Hf2NbPd15Si3 [Cmmm] by PET-OMAD-S (machine-learned potential) → E_mix (ref. NbPd5Si and HfPd5Si, both P4/mmm) -2.962 meV per atom